Ga₃BP₄ in No. 160, [0001] axis strained uniaxially by +1% by evGW@r2SCAN => calculated smallest direct gap 1.821 eV